With r2SCAN + SOC, we obtain for AgAlSe4Zn2 in I-42m an undoped Seebeck coefficient at 900 K of -739 uV/K.
Calculations on Ga2PSb in I-42d with r2SCAN + SOC (remark: The undoped crystal's own electrons and holes change the coefficient by 10 μV/K or more up to 10¹⁸ per cm³ at 900 K, and the second set's often at heavier doping and lower temperature too. Those values hang on the gap, and on giving electrons and holes the same relaxation time. r2SCAN usually makes a gap too narrow. HSE06 gives these bands a gap of 1.53 eV) yield an undoped Seebeck coefficient at 600 K of -443 uV/K and an undoped Seebeck coefficient at 900 K of -318 uV/K.
Calculations on orthorhombic zinc monoantimonide in Pbca with r2SCAN + SOC (remark: The undoped crystal's own electrons and holes change the coefficient by 10 μV/K or more up to 10¹⁹ per cm³ at 600 K and up to 10¹⁹ at 900 K, and the second set's often at heavier doping and lower temperature too. Those values, of which some even have their sign reversed, hang on the gap, and on giving electrons and holes the same relaxation time. r2SCAN usually makes a gap too narrow. HSE06 gives these bands a gap of 0.57 eV) yield a Seebeck tensor component Scc at room temperature without doping of 39 uV/K, a Seebeck tensor component Scc at 600 K without doping of 24 uV/K and a Seebeck tensor component Scc at 900 K without doping of 23 uV/K.
With r2SCAN + SOC, we obtain for BaBi4O6Br2 in I4/mmm (remark: The undoped crystal's own electrons and holes change the coefficient by 10 μV/K or more up to 10²¹ per cm³ at 300 K, up to 10²¹ at 600 K and up to 10²¹ at 900 K, and the second set's often at heavier doping and lower temperature too. Those values, of which some even have their sign reversed, hang on the overlap, and on giving electrons and holes the same relaxation time. r2SCAN can close a real gap. HSE06 gives these bands a gap of 0.05 eV) a Sa (undoped, 300 K) of -2 uV/K, a Sa (undoped, 600 K) of -9 uV/K, a Sa (undoped, 900 K) of -16 uV/K, a Seebeck tensor component Scc at room temperature without doping of 9 uV/K, a Seebeck tensor component Scc at 600 K without doping of 20 uV/K and a Seebeck tensor component Scc at 900 K without doping of 37 uV/K.
With HSE06 + SOC, we obtain for LaCoC2 in Cc an undoped Seebeck coefficient at room temperature of -103 uV/K, an undoped Seebeck coefficient at 600 K of -56 uV/K and an undoped Seebeck coefficient at 900 K of -43 uV/K.
Calculations on KZnAs in P63/mmc with r2SCAN + SOC (remark: The undoped crystal's own electrons and holes change the coefficient by 10 μV/K or more up to 10¹⁸ per cm³ at 900 K, and the second set's often at heavier doping and lower temperature too. Those values hang on the gap, and on giving electrons and holes the same relaxation time. r2SCAN usually makes a gap too narrow. HSE06 gives these bands a gap of 1.15 eV) yield a Sa (undoped, 600 K) of -372 uV/K, a Sa (undoped, 900 K) of -255 uV/K, a Seebeck tensor component Scc at 600 K without doping of -721 uV/K and a Seebeck tensor component Scc at 900 K without doping of -536 uV/K.
Calculations on BiSb3Te6 in Cm with r2SCAN + SOC (remark: The undoped crystal's own electrons and holes change the coefficient by 10 μV/K or more up to 10¹⁸ per cm³ at 300 K, up to 10¹⁹ at 600 K and up to 10²⁰ at 900 K, and the second set's often at heavier doping and lower temperature too. Those values hang on the gap, and on giving electrons and holes the same relaxation time. r2SCAN usually makes a gap too narrow. HSE06 gives these bands a gap of 0.12 eV) yield a thermopower S (undoped, best-conducting direction, 300 K) of 11 uV/K, a thermopower S (undoped, best-conducting direction, 600 K) of 15 uV/K, a thermopower S (undoped, best-conducting direction, 900 K) of 9 uV/K, an intrinsic S at room temperature along the principal axis with the second-largest σ of 39 uV/K, an intrinsic S at T = 600 K along the principal axis with the second-largest σ of 25 uV/K and an intrinsic S at T = 900 K along the principal axis with the second-largest σ of 11 uV/K.
With r2SCAN + SOC, we obtain for hexagonal-diamond germanium (remark: The undoped crystal's own electrons and holes change the coefficient by 10 μV/K or more up to 10¹⁹ per cm³ at 300 K, up to 10¹⁹ at 600 K and up to 10²⁰ at 900 K, and the second set's often at heavier doping and lower temperature too. Those values, of which some even have their sign reversed, hang on the gap, and on giving electrons and holes the same relaxation time. r2SCAN can close a real gap. HSE06 gives these bands a gap of 0.29 eV) a Sa (undoped, 300 K) of -94 uV/K, a Sa (undoped, 600 K) of -117 uV/K, a Sa (undoped, 900 K) of -134 uV/K, a Seebeck tensor component Scc at room temperature without doping of 122 uV/K, a Seebeck tensor component Scc at 600 K without doping of -54 uV/K and a Seebeck tensor component Scc at 900 K without doping of -170 uV/K.
Calculations on AsCa3P in P2_1/c with r2SCAN + SOC (remark: The undoped crystal's own electrons and holes change the coefficient by 10 μV/K or more up to 10¹⁸ per cm³ at 900 K, and the second set's often at heavier doping and lower temperature too. Those values hang on the gap, and on giving electrons and holes the same relaxation time. r2SCAN usually makes a gap too narrow. HSE06 gives these bands a gap of 1.48 eV) yield an undoped Seebeck coefficient at 600 K of 269 uV/K and an undoped Seebeck coefficient at 900 K of 274 uV/K.
With r2SCAN + SOC, we obtain for PtSe4 in P2_1/c (remark: The undoped crystal's own electrons and holes change the coefficient by 10 μV/K or more up to 10²¹ per cm³ at 300 K, up to 10²¹ at 600 K and up to 10²¹ at 900 K, and the second set's often at heavier doping and lower temperature too. Those values, of which some even have their sign reversed, hang on the overlap, and on giving electrons and holes the same relaxation time. r2SCAN can close a real gap. HSE06 gives these bands no gap) a thermopower S at room temperature (undoped, direction of third-highest electrical conductivity) of -26 uV/K, a thermopower S at 600 K (undoped, direction of third-highest electrical conductivity) of -49 uV/K and a thermopower S at 900 K (undoped, direction of third-highest electrical conductivity) of -65 uV/K.
With r2SCAN + SOC, we obtain for O2SeSr2TeZn2 in P3m1 an undoped Seebeck coefficient at 600 K of -245 uV/K and an undoped Seebeck coefficient at 900 K of -207 uV/K.
Calculations on MoN2 (molybdenum dinitride) in P-6m2 with HSE06 + SOC yield an undoped Seebeck coefficient at 600 K of 167 uV/K and an undoped Seebeck coefficient at 900 K of 115 uV/K.